Calculated properties

amorphous phase of In-Ga-Zn-O with 2:3:1 cation stoichiometry, In atom (with a share of the trapped electrons; neighbours O at 2.09, 2.13, 2.15 and 2.62 Å; nearest metal In at 2.88 Å; 3.48 Å from the defect) at interstitial H (charge -1; as a hydroxyl; nearest metals Ga at 2.5 Å, In at 2.6 Å, In at 2.7 Å, In at 3.0 Å and In at 3.2 Å) / r2SCAN ΔSCF (remark: not checked against measurements; a learned potential made the glass; it may ionize in a larger cell; metals trap two of the electrons, and in HSE06 such forms are almost never as stable as charge +1; without the cell's charged background, about 0.2 eV higher per unit of positive charge) / E_B(In 3d) − ⟨E_B(In 3d, defect-free film)⟩: -0.57 eV
polar Pca2_1 ZrO2(001) slab between the (110) faces of two molybdenum electrodes shorted together, 8 cation planes thick, bcc Mo strained to fit the film, abrupt single-domain model, polarization counted from cubic fluorite, with 1/2 O added for each outermost cation at its top interface, polarized away from the top interface / TASK on r2SCAN+rVV10 geometries (remark: the same calculation in HSE06 missed its lab check) / electron Schottky barrier height with polarization pointing away from the interface: 1.55 eV / electron Schottky barrier height with polarization pointing toward the interface: 1.75 eV / hole SBH at the interface on the tail side of the polarization vector: 3.56 eV / hole SBH at the interface on the head side of the polarization vector: 3.36 eV
zinc blende CdS, interstitial manganese (Mn_i) / r²SCAN / manganese Bader net charge at a total defect charge of +2: 1.17 e
CHCCH(ads) on RuAl(110) with Al/Ru termination / rev-vdW-DF2 / q_Bader(ads): -1.30 e / change in work function due to adsorption of one adsorbate per 1.01 nm²: -0.24 eV / maximum harmonic vibrational wavenumber of the adsorbate: 2983 cm⁻¹
gas-phase dissociative ionization e⁻ + Ru(CO)4(py) → Ru(CO)3(py)⁺ + CO + 2 e⁻, py: pyridine / r2SCAN-D4//ωB97X-D3(BJ) (remark: not checked against measurements) / thermochemical reaction threshold ΔE(0 K): 7.98 eV
amorphous phase of In-Ga-Zn-O with 1:4:1 cation stoichiometry, O atom (neighbours Ga at 1.97 Å (which has 5 O), Ga at 1.99 Å (6 O), In at 2.16 Å (6 O), In at 2.17 Å (6 O)), quenched structure 4, no defects, broadening of 1 eV, energy axis shifted so the ZnO peak matches experiment / r2SCAN with a full core hole (remark: such values missed their lab check; a learned potential made the glass) / E_onset (O K-edge, σ = 0.25 Mb): 532.19 eV / E_centroid (O K-edge XAS, 528–548 eV): 539.11 eV / O K-edge XAS peak position (1st of 3 peaks): 533.4 eV / position of the 2nd of 3 oxygen K-edge absorption peaks: 541.6 eV / position of the 3rd of 3 oxygen K-edge X-ray absorption peaks: 545.8 eV
orthorhombic PdSi (Pnma), freestanding NW (wire axis ∥ [010], D = 0.47 nm), 4 atoms per unit cell, composition Pd2Si2 / RPBE on rescaled r2SCAN geometries (remark: not checked against measurements) / formation energy per atom relative to the parent bulk crystal at 0 K: 1.083 eV atom⁻¹ / energy relative to bulk, normalised to the nominal surface area (T = 0 K): 1.34 J m-2
Si(111) covered with hydrogen except at the reacting site, band of the umbrella of SiH3 bonded to Si (one mode per cell) at the reacting site after the step Si2H6(g) → Si2H5* + H* (at two neighbouring top atoms (bare Si and bare Si)), simulation cell of 1.2 nm² / rev-vdW-DF2 (remark: not checked against measurements; the product may have lower forms) / IR intensity per cell from the dynamic dipole normal to the surface: 36 km/mol
zinc blende GaAs, tin–copper defect pair (Sn_Ga–Cu_Ga), charge -1, atom: Sn with 4 As at 2.58 to 2.61 Å, part of the defect / r2SCAN ΔSCF (remark: such values missed their lab check, which had only other elements; one k-point can split like atoms by about 0.3 eV) / ΔE_B(Sn 3d) relative to Sn_Ga (q = +1): -0.60 eV / initial-state contribution to the Sn 3d core-level shift relative to substitutional Sn on the Ga site in charge state +1: -0.58 eV / Sn 3d XPS shift due to final-state effects (referenced to tin substituting for gallium in the +1 charge state): -0.02 eV
α-Al2O3 (R-3c), germanium–carbon defect pair (Ge_Al–C_Al), charge state 0 / r²SCAN (remark: such values missed their lab check, which had only other elements) / initial-state ΔBE(Al 2p) vs. defect-free crystal (single atom at r = 2.6 Å from defect center): 0.13 eV / initial-state ΔBE(Al 2p) vs. defect-free crystal (single atom at r = 3.9 Å from defect center): -0.01 eV
gaseous Ru(NH2)2Cl2 / r2SCAN-D4//ωB97X-D3(BJ) / E(triplet) − E(singlet): 19.2 kJ mol⁻¹
an O vacancy with added Cl near the interface of SiO2 on Si(001) (model 2), 0.8 Å into the Si from interface 1 / HISS (remark: one site in one model; a metastable level in HSE06; the passivant doesn't stay bonded at the defect; its rebonding leaves an atom further out short of a bond; its depth differs with its charge; the same calculation in HSE06 missed its lab check) / ε(+1/0) − E_VBM, Si: 1.08 eV / ε(0/-1) − E_VBM, Si: 0.79 eV
β-Ga2O3 (C2/m), gallium monovacancy (V_Ga), charge +1, spin 1, on the Ga site with 4 O at a mean 1.84 Å, about C1 symmetry, nucleus: Ga with 6 O at 1.91 to 2.17 Å, 8.55 Å from the atom with the most spin / r2SCAN on HSE06 geometries (remark: a lower, rearranged state exists; the state is in doubt) / ⁶⁹Ga nuclear quadrupole coupling eQV_zz/h: 24.0 MHz / site spin magnetisation (Voronoi-cell integration): -0.001 electrons
pristine Cu2O (111) facet, Si atom (in SiH3; bonded to 3 H, and to 3 Cu of the surface) of reacted Si2H6 (split into SiH3 (on Cu and O) and SiH3 (on Cu)), surface coverage 0.81 nm⁻² / PBEsol ΔSCF on r2SCAN+rVV10 geometries (remark: its lab check passed, but had no case like this; another termination may be more stable; the surface is metastable, as it has a lower form; includes a rearrangement of the slab; other products may be lower) / E_B(Si 2p3/2) (adsorbate-free surface E_vac = 0, calibrated to one experimental line): 105.43 eV
4H-SiC, interstitial rhodium (Rh_i), 4H polytype, charge +1, spin 1, about C3v symmetry, nucleus: Rh with 6 Si at 2.17 to 2.58 Å and 6 C at 2.18 to 2.33 Å, part of the defect and with the most spin / HSE06 (remark: the ground state is unsure) / site spin magnetisation (Voronoi-cell integration): 1.113 electrons / l = 1 component of the spin population in the atom's PAW sphere: -0.004 electrons / integrated d spin density inside the atomic PAW sphere: 1.119 electrons
Ga-Zn-O in the amorphous phase (Ga:Zn at. ratio 2:1), O atom (neighbours Ga at 1.85 Å (which has 4 O), Ga at 1.87 Å (3 O), Zn at 2.17 Å (6 O); 2.92 Å from the defect) at an O vacancy (charge 0; the missing O was bonded to 2 Ga and 1 Zn; nearest metals Ga at 1.5 Å, Ga at 1.7 Å, Zn at 2.2 Å, Ga at 3.2 Å and Ga at 3.3 Å), 1 eV broadening applied, energy calibrant: measured ZnO peak / r2SCAN with a full core hole (remark: not checked against measurements; a learned potential made the glass) / O K-edge σ_abs at peak 1 of 2: 0.90 Mb / peak absorption cross section at the oxygen K edge (2nd peak out of 2): 0.59 Mb